We ran transition-state theory on rev-vdW-DF2//r2SCAN+rVV10 on the reaction Ru(EtCp)2 → C14H17Ru* + H* (by C-H scission; Ru(EtCp)2 = bis(ethylcyclopentadienyl)ruthenium) at a full inhibitor layer of pivalic acid (bound by tBuCOOH → C5H9O2* + ½ H2; 3.4 per nm²), less one molecule per cell, on clean (111) surface of copper (1.48 nm² cell, gas at 10 Pa) (remark: not checked against measurements; the inhibitors move aside, over an unknown barrier; with estimated vibrations) and found that its Arrhenius activation energy of the reaction from the adsorbed state (250 °C) is 0.98 eV, its log10 of the rate constant of the reaction from the adsorbed state in s⁻¹ (250 °C) is 4.4, its log10 of the reverse rate constant in s⁻¹ (250 °C) is 6.7 and its log10 of the reaction probability per collision (250 °C) is -11.2.

When the reaction [C6H14Si]H* + RuO4 → [C6H14Si]ORuO2(OH)* at a full inhibitor layer of butyl(dimethylamino)dimethylsilane (bound by SiMe2(nBu)(NMe2) + H* → SiC6H15* + C2H7N; 0.7 per nm²) on methylated amorphous SiO$_{2}$ with 2.8 Si-CH$_{3}$/nm² and 1.4 OH/nm² (model of SiOCH) (1.45 nm² cell, gas at 10 Pa) is calculated with transition-state theory on r2SCAN+rVV10 (remark: not checked against measurements; one patch of a glass that a learned potential made; the slab may have a lower form; with estimated vibrations), the Arrhenius activation energy of the reaction from the adsorbed state (250 °C) is 0.99 eV, the log10 of the prefactor of the reaction from the adsorbed state in s⁻¹ (250 °C) is 12.6, the log10 of the rate constant of the reaction from the adsorbed state in s⁻¹ (250 °C) is 3.1, the log10 of the reverse rate constant in s⁻¹ (250 °C) is -2.7 and the log10 of the reaction probability per collision (250 °C) is -8.4.

When the reaction HfCp(NMe2)3 → C11H22HfN3* + H* (by C-H scission; HfCp(NMe2)3 = (cyclopentadienyl)tris(dimethylamido)hafnium) at a full inhibitor layer of C6H6 (bound by C6H6 → C6H5* + ½ H2; 2.7 per nm²) on bare W(110) (1.48 nm² cell, gas at 10 Pa) is calculated with transition-state theory on r2SCAN+rVV10 (remark: not checked against measurements; with estimated vibrations), the Arrhenius activation energy of the reaction from the adsorbed state (250 °C) is 1.40 eV, the log10 of the prefactor of the reaction from the adsorbed state in s⁻¹ (250 °C) is 8.2, the log10 of the rate constant of the reaction from the adsorbed state in s⁻¹ (250 °C) is -5.3 and the log10 of the reaction probability per collision (250 °C) is -16.7.

When the reaction C4H9S* + H2 → BuSH + H* at a full inhibitor layer of butanethiol (bound by BuSH + OH* → C4H9S* + H2O; 3.3 per nm²) on amorphous HfO2 with 6.7 OH per nm² (1.19 nm² cell, gas at 10 Pa) is calculated with transition-state theory on r2SCAN+rVV10 (remark: this method missed its lab check on layers' densities and losses; one patch of a glass that a learned potential made), the Arrhenius activation energy of the reaction from the adsorbed state (250 °C) is 1.82 eV, the log10 of the prefactor of the reaction from the adsorbed state in s⁻¹ (250 °C) is 10.6, the log10 of the rate constant of the reaction from the adsorbed state in s⁻¹ (250 °C) is -7.0, the log10 of the reverse rate constant in s⁻¹ (250 °C) is 11.7 and the log10 of the reaction probability per collision (250 °C) is -20.4.

We ran transition-state theory on r2SCAN+rVV10 on the reaction [C5HF6O2]* + RuO4 → [C5HF6O2]O2RuO2* at a full inhibitor layer of hexafluoroacetylacetone (enol) (bound by Hhfac + NH2* → C5HO2F6* + NH3; 1.7 per nm²) on amorphous Si$_{3}$N$_{4}$, surface groups: 4.3 NH$_{2}$/nm² + 4.3 NH/nm² (1.16 nm² cell, gas at 10 Pa) (remark: not checked against measurements; its edge-sharing tetrahedra may be unusually reactive; one patch of a glass that a learned potential made; the slab has a lower form; with estimated vibrations) and found that its Arrhenius activation energy of the reaction from the adsorbed state (250 °C) is 0.48 eV, its log10 of the prefactor of the reaction from the adsorbed state in s⁻¹ (250 °C) is 11.8, its log10 of the rate constant of the reaction from the adsorbed state in s⁻¹ (250 °C) is 7.2 and its log10 of the forward rate per site in s⁻¹, ignoring the reverse reaction (250 °C) is -0.3.

When the reaction Cl* + SiH3Me → H* + SiH2MeCl (SiH3Me = methylsilane) on (2×1)-reconstructed Si$_{0.5}$Ge$_{0.5}$(100) with each dimer atom capped by one Cl (1.22 nm² cell, gas at 10 Pa) is calculated with transition-state theory on HSE06-D3(BJ)//r2SCAN+rVV10 (remark: r2SCAN+rVV10 missed its lab check on sticking probabilities; one random arrangement of the alloy), the Arrhenius activation energy of the reaction from the adsorbed state (250 °C) is 1.15 eV, the log10 of the rate constant of the reaction from the adsorbed state in s⁻¹ (250 °C) is -0.1, the log10 of the reverse rate constant in s⁻¹ (250 °C) is -0.5 and the log10 of the reaction probability per collision (250 °C) is -13.3.

We ran transition-state theory on rev-vdW-DF2//r2SCAN+rVV10 on the reaction Si-H* + SiMe3(NMe2) → Si-SiMe3* + HNMe2 (SiMe3(NMe2) = (dimethylamino)trimethylsilane) on 4H-SiC(0001), with one H on each top Si atom (0.98 nm² cell, gas at 10 Pa) (remark: this method missed its lab check on sticking probabilities; on the hexagonally stacked one of this polytype's two terraces) and found that its Arrhenius activation energy of the reaction from the adsorbed state (250 °C) is 2.76 eV, its log10 of the rate constant of the reaction from the adsorbed state in s⁻¹ (250 °C) is -16.7, its log10 of the reverse rate constant in s⁻¹ (250 °C) is -6.3 and its log10 of the reaction probability per collision (250 °C) is -30.3.

We ran transition-state theory on rev-vdW-DF2//r2SCAN+rVV10 on the reaction O-H* + MoCl5 → O-MoCl4* + HCl at a full inhibitor layer of methanesulfonic acid (bound by MeSO3H + OH* → CH3SO3* + H2O; 3.6 per nm²), less one molecule per cell, on amorphous Al2O3 with 7.2 OH per nm² (1.11 nm² cell, gas at 10 Pa) (remark: not checked against measurements; one patch of a glass that a learned potential made; the slab has a lower form; with estimated vibrations) and found that its Arrhenius activation energy of the reaction from the adsorbed state (400 °C) is 0.76 eV, its log10 of the rate constant of the reaction from the adsorbed state in s⁻¹ (400 °C) is 7.5 and its log10 of the reaction probability per collision (400 °C) is -3.2.

We ran transition-state theory on r2SCAN+rVV10 on the reaction Hf(NMe2)4 → C8H23HfN4* + H* (by C-H scission; Hf(NMe2)4 = tetrakis(dimethylamido)hafnium) at a full inhibitor layer of butanethiol (bound by BuSH → C4H9S* + H*; 5.1 per nm²) on pristine C54-TiSi$_{2}$(001) (1.57 nm² cell, gas at 10 Pa) (remark: not checked against measurements; a higher saddle may lie on the way; an unconfirmed saddle; the slab has a lower form; with estimated vibrations) and found that its Arrhenius activation energy of the reaction from the adsorbed state (250 °C) is 3.27 eV, its log10 of the prefactor of the reaction from the adsorbed state in s⁻¹ (250 °C) is 8.1, its log10 of the rate constant of the reaction from the adsorbed state in s⁻¹ (250 °C) is -23.4 and its log10 of the reaction probability per collision (250 °C) is -38.0.

We ran transition-state theory on optB88-vdW//r2SCAN+rVV10 on the reaction BuPO3H2 → O2P(OH)Bu* + H* (by O-H scission; BuPO3H2 = butylphosphonic acid) on clean (0001) surface of cobalt (1.47 nm² cell, gas at 10 Pa) (remark: r2SCAN+rVV10 missed its lab check on sticking probabilities) and found that its Arrhenius activation energy of the reaction from the adsorbed state (250 °C) is 0.21 eV, its log10 of the rate constant of the reaction from the adsorbed state in s⁻¹ (250 °C) is 11.2, its log10 of the reverse rate constant in s⁻¹ (250 °C) is 3.6 and its log10 of the reaction probability per collision (250 °C) is 0.0.

We ran transition-state theory on HSE06-D3(BJ)//r2SCAN+rVV10 on the reaction Si-H* + SiH2I2 → Si-I* + SiH3I on Si(100)-(2×1), with one H on each dimer atom (1.18 nm² cell, gas at 10 Pa) (remark: r2SCAN+rVV10 missed its lab check on sticking probabilities) and found that its Arrhenius activation energy of the reaction from the adsorbed state (250 °C) is 1.34 eV, its log10 of the rate constant of the reaction from the adsorbed state in s⁻¹ (250 °C) is 0.2, its log10 of the reverse rate constant in s⁻¹ (250 °C) is -1.9 and its log10 of the reaction probability per collision (250 °C) is -11.8.

We ran transition-state theory on rev-vdW-DF2//r2SCAN+rVV10 on the reaction [C4H9O3P]H* + Ru(EtCp)2 → [C4H9O3P]Ru(EtCp)* + EtCpH (Ru(EtCp)2 = bis(ethylcyclopentadienyl)ruthenium) at a full inhibitor layer of butylphosphonic acid (bound by BuPO3H2 + OH* → PC4H10O3* + H2O; 5.6 per nm²) on Cu$_{2}$O(100) surface bearing 5.6 bridging OH groups per nm², representing the native oxide of copper (1.43 nm² cell, gas at 10 Pa) (remark: not checked against measurements; a surface atom is drawn up, over an unknown barrier; crowded by its periodic images; from a constrained structure, not a true saddle; with estimated vibrations) and found that its Arrhenius activation energy of the reaction from the adsorbed state (250 °C) is 8.29 eV and its log10 of the rate constant of the reaction from the adsorbed state in s⁻¹ (250 °C) is -65.8.

When the reaction C2H3O2* + H2 → AcOH + H* at a full inhibitor layer of acetic acid (bound by AcOH + OH* → C2H3O2* + H2O; 4.5 per nm²) on hydroxylated monoclinic ZrO2(-111), with 4.5 bridging OH per nm² (1.33 nm² cell, gas at 10 Pa) is calculated with transition-state theory on r2SCAN+rVV10 (remark: this method missed its lab check on layers' densities and losses; an unconfirmed saddle; with estimated vibrations), the Arrhenius activation energy of the reaction from the adsorbed state (250 °C) is 1.12 eV, the log10 of the prefactor of the reaction from the adsorbed state in s⁻¹ (250 °C) is 12.9, the log10 of the rate constant of the reaction from the adsorbed state in s⁻¹ (250 °C) is 2.1 and the log10 of the reaction probability per collision (250 °C) is -20.2.

We ran transition-state theory on optB88-vdW//r2SCAN+rVV10 on the reaction MoOCl4 → MoOCl3* + Cl* at a full inhibitor layer of trimethoxy(propyl)silane (bound by Si(nPr)(OMe)3 → SiC5H13O2* + CH2O* + ½ H2; 2.0 per nm²) on clean (110) surface of molybdenum (1.54 nm² cell, gas at 10 Pa) (remark: not checked against measurements; an unconfirmed saddle; the inhibitors move aside, over an unknown barrier; with estimated vibrations) and found that its Arrhenius activation energy of the reaction from the adsorbed state (400 °C) is 0.18 eV, its log10 of the rate constant of the reaction from the adsorbed state in s⁻¹ (400 °C) is 11.9, its log10 of the reverse rate constant in s⁻¹ (400 °C) is 12.3 and its log10 of the forward rate per site in s⁻¹, ignoring the reverse reaction (400 °C) is 4.1.

When the reaction Ru(tmm)(CO)3 → Ru(tmm)(CO)2* + CO* (Ru(tmm)(CO)3 = tricarbonyl(trimethylenemethane)ruthenium) at a full inhibitor layer of isopropanol (bound by iPrOH → C3H7O* + ½ H2; 3.8 per nm²), less one molecule per cell, on clean (0001) surface of ruthenium (1.57 nm² cell, gas at 10 Pa) is calculated with transition-state theory on r2SCAN+rVV10 (remark: not checked against measurements; an unconfirmed saddle; the inhibitors move aside, over an unknown barrier; with estimated vibrations), the Arrhenius activation energy of the reaction from the adsorbed state (250 °C) is 0.31 eV, the log10 of the prefactor of the reaction from the adsorbed state in s⁻¹ (250 °C) is 13.1, the log10 of the rate constant of the reaction from the adsorbed state in s⁻¹ (250 °C) is 10.1, the log10 of the reverse rate constant in s⁻¹ (250 °C) is 9.6 and the log10 of the forward rate per site in s⁻¹, ignoring the reverse reaction (250 °C) is 4.2.

We ran transition-state theory on r2SCAN+rVV10 on the reaction [C6H13S]* + MoO2Cl2 → Cl* + [C6H13S]MoO2Cl at a full inhibitor layer of hexanethiol (bound by HexSH → C6H13S* + ½ H2; 5.6 per nm²) on bare TiN(100) (1.78 nm² cell, gas at 10 Pa) (remark: not checked against measurements; from a constrained structure, not a true saddle; its electronic state is in doubt; the top may be a constrained point on the way into the layer; with estimated vibrations) and found that its Arrhenius activation energy of the reaction from the adsorbed state (400 °C) is 1.94 eV, its log10 of the prefactor of the reaction from the adsorbed state in s⁻¹ (400 °C) is 12.0 and its log10 of the rate constant of the reaction from the adsorbed state in s⁻¹ (400 °C) is -2.5.

When the reaction O-H* + SiMe2(NMe2)2 → O-SiMe2(NMe2)* + HNMe2 (SiMe2(NMe2)2 = bis(dimethylamino)dimethylsilane) on amorphous Ta2O5 with 4.7 OH per nm² (1.27 nm² cell, gas at 10 Pa) is calculated with transition-state theory on r2SCAN+rVV10 (remark: this method missed its lab check on sticking probabilities; a lower path may exist; one patch of a glass that a learned potential made; the saddle may be that of another motion; the slab has a lower form; with estimated vibrations), the Arrhenius activation energy of the reaction from the adsorbed state (250 °C) is 0.49 eV, the log10 of the prefactor of the reaction from the adsorbed state in s⁻¹ (250 °C) is 14.5, the log10 of the rate constant of the reaction from the adsorbed state in s⁻¹ (250 °C) is 9.8, the log10 of the reverse rate constant in s⁻¹ (250 °C) is 3.7 and the log10 of the reaction probability per collision (250 °C) is 0.0.

When the reaction OH* + aniline → NHPh* + H2O on wurtzite-structure (B4) CoO(0001) with 5.7 bridging OH per nm², standing in for the native oxide of cobalt (1.40 nm² cell, gas at 10 Pa) is calculated with transition-state theory on HSE06-D3(BJ)//r2SCAN+rVV10 (remark: r2SCAN+rVV10 missed its lab check on sticking probabilities; includes a rearrangement of the surface), the Arrhenius activation energy of the reaction from the adsorbed state (250 °C) is 0.57 eV and the log10 of the rate constant of the reaction from the adsorbed state in s⁻¹ (250 °C) is 7.3.

When the reaction Ru(tmm)(CO)3 → Ru(tmm)(CO)2* + CO (Ru(tmm)(CO)3 = tricarbonyl(trimethylenemethane)ruthenium) at a full inhibitor layer of acetic acid (bound by AcOH + OH* → C2H3O2* + H2O; 3.8 per nm²), less one molecule per cell, on Ru(0001) surface covered by disordered RuO$_{2}$ with 3.8 OH/nm² (Ru native-oxide model) (1.57 nm² cell, gas at 10 Pa) is calculated with transition-state theory on rev-vdW-DF2//r2SCAN+rVV10 (remark: not checked against measurements; from a constrained structure, not a true saddle; its electronic state is in doubt; one patch of a glass that a learned potential made; the reference layer relaxed to a lower form; the true top may be higher; with estimated vibrations), the Arrhenius activation energy of the reaction from the adsorbed state (250 °C) is 1.48 eV, the log10 of the rate constant of the reaction from the adsorbed state in s⁻¹ (250 °C) is -1.8 and the log10 of the reaction probability per collision (250 °C) is -14.7.

We ran transition-state theory on rev-vdW-DF2//r2SCAN+rVV10 on the reaction O-H* + MoO2Cl2 → O-MoO2Cl* + HCl at a full inhibitor layer of acetic acid (bound by AcOH + OH* → C2H3O2* + H2O; 4.1 per nm²), less one molecule per cell, on non-crystalline TiO$_{2}$ with 4.1 surface OH groups per square nanometer (1.46 nm² cell, gas at 10 Pa) (remark: not checked against measurements; one patch of a glass that a learned potential made; with estimated vibrations) and found that its Arrhenius activation energy of the reaction from the adsorbed state (400 °C) is 0.62 eV, its log10 of the rate constant of the reaction from the adsorbed state in s⁻¹ (400 °C) is 8.6, its log10 of the reverse rate constant in s⁻¹ (400 °C) is 9.2 and its log10 of the reaction probability per collision (400 °C) is -3.7.

When the reaction N-H* + HfCp(OMe)3 → N-Hf(C5H5)(OMe)2* + MeOH (HfCp(OMe)3 = (cyclopentadienyl)trimethoxohafnium) on AlN(0001) with 3/4 ML NH$_{2}$ and 1/4 ML NH$_{3}$ on the top-layer Al atoms (1.00 nm² cell, gas at 10 Pa) is calculated with transition-state theory on rev-vdW-DF2//r2SCAN+rVV10 (remark: this method missed its lab check on sticking probabilities; a lower path may exist; the polar slab has an unscreened field), the Arrhenius activation energy of the reaction from the adsorbed state (250 °C) is 1.32 eV, the log10 of the rate constant of the reaction from the adsorbed state in s⁻¹ (250 °C) is -1.6, the log10 of the reverse rate constant in s⁻¹ (250 °C) is 6.7 and the log10 of the reaction probability per collision (250 °C) is -16.9.